Computed values

Task: estimate the DFT (r2SCAN) result for BaV2SiO8 (P-3).
Answer: high-frequency edge of the phonon DOS 1041 cm⁻¹, highest Γ-point LO phonon wavenumber 1009 cm⁻¹, ⟨ωph⟩ 429 cm⁻¹, Debye temperature θD from the average phonon frequency 823 K, largest gap in the vibrational density of states (VDOS) 115 cm⁻¹ and vibrational energy at 0 K 79.8 meV atom⁻¹

Q: What does DFT (r2SCAN) give for spinel MgRh2O4 (Fd-3m)?
A: The high-frequency edge of the phonon DOS is 645 cm⁻¹, the highest Γ-point LO phonon wavenumber is 645 cm⁻¹, the ⟨ωph⟩ is 399 cm⁻¹, the Debye temperature θD from the average phonon frequency is 765 K, the largest gap in the vibrational density of states (VDOS) is 45 cm⁻¹ and the vibrational energy at 0 K is 74.2 meV atom⁻¹.

Task: estimate the DFT (r2SCAN) result for BaBe2Si2O7 (Pnma).
Answer: high-frequency edge of the phonon DOS 1124 cm⁻¹, highest Γ-point LO phonon wavenumber 1124 cm⁻¹, ⟨ωph⟩ 525 cm⁻¹, Debye temperature θD from the average phonon frequency 1008 K, largest gap in the vibrational density of states (VDOS) 25 cm⁻¹ and vibrational energy at 0 K 97.7 meV atom⁻¹

Q: What does r2SCAN+U+rVV10 give for RbVBr3 (P6_3cm)?
A: The high-frequency edge of the phonon DOS is 260 cm⁻¹, the highest Γ-point LO phonon wavenumber is 258 cm⁻¹, the ⟨ωph⟩ is 114 cm⁻¹, the Debye temperature θD from the average phonon frequency is 219 K, the largest gap in the vibrational density of states (VDOS) is 36 cm⁻¹ and the vibrational energy at 0 K is 21.2 meV atom⁻¹.

Task: estimate the DFT (r2SCAN) result for AgZnF5 (P-1).
Answer: high-frequency edge of the phonon DOS 630 cm⁻¹, highest Γ-point LO phonon wavenumber 630 cm⁻¹, ⟨ωph⟩ 257 cm⁻¹, Debye temperature θD from the average phonon frequency 493 K, largest gap in the vibrational density of states (VDOS) 27 cm⁻¹ and vibrational energy at 0 K 47.8 meV atom⁻¹

Task: estimate the r2SCAN+rVV10 result for Hg3Te2Cl2 (I2_13).
Answer: high-frequency edge of the phonon DOS 188 cm⁻¹, highest Γ-point LO phonon wavenumber 186 cm⁻¹, ⟨ωph⟩ 91 cm⁻¹, Debye temperature θD from the average phonon frequency 175 K, largest gap in the vibrational density of states (VDOS) 26 cm⁻¹ and vibrational energy at 0 K 16.9 meV atom⁻¹

Q: What does r2SCAN+rVV10 give for Cs2MoSe4 (Pnma)?
A: The high-frequency edge of the phonon DOS is 367 cm⁻¹, the highest Γ-point LO phonon wavenumber is 367 cm⁻¹, the ⟨ωph⟩ is 122 cm⁻¹, the Debye temperature θD from the average phonon frequency is 233 K, the largest gap in the vibrational density of states (VDOS) is 147 cm⁻¹ and the vibrational energy at 0 K is 22.6 meV atom⁻¹.

Q: What does r2SCAN+rVV10 give for K2LiInBi2 (Ibam)?
A: The high-frequency edge of the phonon DOS is 286 cm⁻¹, the ⟨ωph⟩ is 115 cm⁻¹, the Debye temperature θD from the average phonon frequency is 221 K, the largest gap in the vibrational density of states (VDOS) is 65 cm⁻¹, the vibrational energy at 0 K is 21.4 meV atom⁻¹ and the cV(298 K) is 0.234 kJ/(kg K).

Task: estimate the DFT (r2SCAN) result for BaSi2O5 (Pnma).
Answer: high-frequency edge of the phonon DOS 1175 cm⁻¹, ⟨ωph⟩ 474 cm⁻¹, Debye temperature θD from the average phonon frequency 909 K, largest gap in the vibrational density of states (VDOS) 169 cm⁻¹, vibrational energy at 0 K 88.2 meV atom⁻¹ and cV(298 K) 0.483 kJ/(kg K)

Q: What does DFT (r2SCAN) give for BaSiO3 (P2_12_12_1)?
A: The high-frequency edge of the phonon DOS is 1080 cm⁻¹, the highest Γ-point LO phonon wavenumber is 1080 cm⁻¹, the ⟨ωph⟩ is 415 cm⁻¹, the Debye temperature θD from the average phonon frequency is 796 K, the largest gap in the vibrational density of states (VDOS) is 138 cm⁻¹ and the vibrational energy at 0 K is 77.1 meV atom⁻¹.

Q: What does DFT (r2SCAN) give for SrZn2N2 (P-3m1)?
A: The high-frequency edge of the phonon DOS is 523 cm⁻¹, the highest Γ-point LO phonon wavenumber is 520 cm⁻¹, the ⟨ωph⟩ is 263 cm⁻¹, the Debye temperature θD from the average phonon frequency is 504 K, the largest gap in the vibrational density of states (VDOS) is 51 cm⁻¹ and the vibrational energy at 0 K is 48.9 meV atom⁻¹.

Q: What does r2SCAN+rVV10 give for Ag3TaS4 (P-43m)?
A: The high-frequency edge of the phonon DOS is 397 cm⁻¹, the ⟨ωph⟩ is 183 cm⁻¹, the Debye temperature θD from the average phonon frequency is 352 K, the largest gap in the vibrational density of states (VDOS) is 99 cm⁻¹, the vibrational energy at 0 K is 34.1 meV atom⁻¹ and the cV(298 K) is 0.289 kJ/(kg K).

Q: What does DFT (r2SCAN) give for Zr3AlC2 MAX phase (P63/mmc)?
A: The high-frequency edge of the phonon DOS is 627 cm⁻¹, the ⟨ωph⟩ is 314 cm⁻¹, the Debye temperature θD from the average phonon frequency is 602 K, the largest gap in the vibrational density of states (VDOS) is 146 cm⁻¹, the vibrational energy at 0 K is 58.3 meV atom⁻¹ and the cV(298 K) is 0.372 kJ/(kg K).

Task: estimate the DFT (r2SCAN) result for KSmPdO3 (C2/m).
Answer: high-frequency edge of the phonon DOS 748 cm⁻¹, highest Γ-point LO phonon wavenumber 748 cm⁻¹, ⟨ωph⟩ 271 cm⁻¹, Debye temperature θD from the average phonon frequency 520 K, largest gap in the vibrational density of states (VDOS) 58 cm⁻¹ and vibrational energy at 0 K 50.4 meV atom⁻¹

Task: estimate the r2SCAN+rVV10 result for KEuPS4 (Pnma) (remark: has imaginary modes).
Answer: high-frequency edge of the phonon DOS 593 cm⁻¹ and highest Γ-point LO phonon wavenumber 592 cm⁻¹

Q: What does r2SCAN+U give for BaSr7MnTi7O24 (R3m)?
A: The high-frequency edge of the phonon DOS is 835 cm⁻¹, the ⟨ωph⟩ is 320 cm⁻¹, the Debye temperature θD from the average phonon frequency is 614 K, the largest gap in the vibrational density of states (VDOS) is 161 cm⁻¹, the vibrational energy at 0 K is 59.6 meV atom⁻¹ and the cV(298 K) is 0.524 kJ/(kg K).

Task: estimate the r2SCAN+rVV10 result for Ag2SnCl6 (R-3).
Answer: high-frequency edge of the phonon DOS 319 cm⁻¹, highest Γ-point LO phonon wavenumber 319 cm⁻¹, ⟨ωph⟩ 150 cm⁻¹, Debye temperature θD from the average phonon frequency 287 K, largest gap in the vibrational density of states (VDOS) 36 cm⁻¹ and vibrational energy at 0 K 27.8 meV atom⁻¹

Task: estimate the DFT (r2SCAN) result for Ga2MoO6 (P4_2/mnm).
Answer: high-frequency edge of the phonon DOS 842 cm⁻¹, ⟨ωph⟩ 381 cm⁻¹, Debye temperature θD from the average phonon frequency 730 K, largest gap in the vibrational density of states (VDOS) 22 cm⁻¹, vibrational energy at 0 K 70.8 meV atom⁻¹ and cV(298 K) 0.504 kJ/(kg K)

Q: What does DFT (r2SCAN) give for Li2CeMgSe4 (P2/m)?
A: The high-frequency edge of the phonon DOS is 315 cm⁻¹, the highest Γ-point LO phonon wavenumber is 315 cm⁻¹, the ⟨ωph⟩ is 147 cm⁻¹, the Debye temperature θD from the average phonon frequency is 282 K, the largest gap in the vibrational density of states (VDOS) is 0 cm⁻¹ and the vibrational energy at 0 K is 27.3 meV atom⁻¹.

Task: estimate the r2SCAN+U result for Ca3ZnMnO6 (R-3c).
Answer: high-frequency edge of the phonon DOS 672 cm⁻¹, ⟨ωph⟩ 327 cm⁻¹, Debye temperature θD from the average phonon frequency 628 K, largest gap in the vibrational density of states (VDOS) 30 cm⁻¹, vibrational energy at 0 K 60.9 meV atom⁻¹ and cV(298 K) 0.651 kJ/(kg K)

Q: What does r2SCAN+U give for gillespite II (BaFeSi4O10)?
A: The high-frequency edge of the phonon DOS is 1259 cm⁻¹, the highest Γ-point LO phonon wavenumber is 1255 cm⁻¹, the ⟨ωph⟩ is 485 cm⁻¹, the Debye temperature θD from the average phonon frequency is 930 K, the largest gap in the vibrational density of states (VDOS) is 177 cm⁻¹ and the vibrational energy at 0 K is 90.1 meV atom⁻¹.

Q: What does r2SCAN+U give for ScTi2O5 (Cc)?
A: The high-frequency edge of the phonon DOS is 816 cm⁻¹, the highest Γ-point LO phonon wavenumber is 816 cm⁻¹, the ⟨ωph⟩ is 377 cm⁻¹, the Debye temperature θD from the average phonon frequency is 723 K, the largest gap in the vibrational density of states (VDOS) is 0 cm⁻¹ and the vibrational energy at 0 K is 70.1 meV atom⁻¹.

Q: What does DFT (r2SCAN) give for Ti2InN MAX phase?
A: The high-frequency edge of the phonon DOS is 580 cm⁻¹, the ⟨ωph⟩ is 291 cm⁻¹, the Debye temperature θD from the average phonon frequency is 558 K, the largest gap in the vibrational density of states (VDOS) is 163 cm⁻¹, the vibrational energy at 0 K is 54.1 meV atom⁻¹ and the cV(298 K) is 0.368 kJ/(kg K).

Q: What does DFT (r2SCAN) give for WAl4 (Cm)?
A: The high-frequency edge of the phonon DOS is 443 cm⁻¹, the ⟨ωph⟩ is 246 cm⁻¹, the Debye temperature θD from the average phonon frequency is 473 K, the largest gap in the vibrational density of states (VDOS) is 8 cm⁻¹, the vibrational energy at 0 K is 45.8 meV atom⁻¹ and the cV(298 K) is 0.376 kJ/(kg K).

Q: What does DFT (r2SCAN) give for Ca7CuPt2O12 (C2)?
A: The high-frequency edge of the phonon DOS is 657 cm⁻¹, the highest Γ-point LO phonon wavenumber is 657 cm⁻¹, the ⟨ωph⟩ is 316 cm⁻¹, the Debye temperature θD from the average phonon frequency is 606 K, the largest gap in the vibrational density of states (VDOS) is 29 cm⁻¹ and the vibrational energy at 0 K is 58.7 meV atom⁻¹.

Q: What does r2SCAN+U give for SrMo2O2(P2O7)2 (P21/c)?
A: The high-frequency edge of the phonon DOS is 1264 cm⁻¹, the highest Γ-point LO phonon wavenumber is 1262 cm⁻¹, the ⟨ωph⟩ is 496 cm⁻¹, the Debye temperature θD from the average phonon frequency is 952 K, the largest gap in the vibrational density of states (VDOS) is 122 cm⁻¹ and the vibrational energy at 0 K is 92.3 meV atom⁻¹.

Q: What does DFT (r2SCAN) give for Nd2O2(O2) (C2/m)?
A: The high-frequency edge of the phonon DOS is 864 cm⁻¹, the ⟨ωph⟩ is 311 cm⁻¹, the Debye temperature θD from the average phonon frequency is 597 K, the largest gap in the vibrational density of states (VDOS) is 302 cm⁻¹, the vibrational energy at 0 K is 57.9 meV atom⁻¹ and the cV(298 K) is 0.345 kJ/(kg K).

Q: What does r2SCAN+U give for Sr2Mn(OH)6 (P2_1/c)?
A: The high-frequency edge of the phonon DOS is 3745 cm⁻¹, the highest Γ-point LO phonon wavenumber is 3745 cm⁻¹, the ⟨ωph⟩ is 824 cm⁻¹, the Debye temperature θD from the average phonon frequency is 1581 K, the largest gap in the vibrational density of states (VDOS) is 2611 cm⁻¹ and the vibrational energy at 0 K is 153.2 meV atom⁻¹.

Q: What does DFT (r2SCAN) give for AgRhS2 (P2_1/m)?
A: The high-frequency edge of the phonon DOS is 410 cm⁻¹, the ⟨ωph⟩ is 228 cm⁻¹, the Debye temperature θD from the average phonon frequency is 438 K, the largest gap in the vibrational density of states (VDOS) is 34 cm⁻¹, the vibrational energy at 0 K is 42.5 meV atom⁻¹ and the cV(298 K) is 0.321 kJ/(kg K).

Task: estimate the DFT (r2SCAN) result for Rb2PbO3 (Cmc2_1).
Answer: high-frequency edge of the phonon DOS 615 cm⁻¹, highest Γ-point LO phonon wavenumber 615 cm⁻¹, ⟨ωph⟩ 212 cm⁻¹, Debye temperature θD from the average phonon frequency 407 K, largest gap in the vibrational density of states (VDOS) 58 cm⁻¹ and vibrational energy at 0 K 39.5 meV atom⁻¹

Q: What does DFT (r2SCAN) give for Ba3CaRhO6 (R-3c) (remark: may be too low, without LO-TO splitting)?
A: The high-frequency edge of the phonon DOS is 558 cm⁻¹.

Q: What does r2SCAN+U give for ZnCo2SbO6 (P1)?
A: The high-frequency edge of the phonon DOS is 687 cm⁻¹, the highest Γ-point LO phonon wavenumber is 687 cm⁻¹, the ⟨ωph⟩ is 356 cm⁻¹, the Debye temperature θD from the average phonon frequency is 682 K, the largest gap in the vibrational density of states (VDOS) is 0 cm⁻¹ and the vibrational energy at 0 K is 66.1 meV atom⁻¹.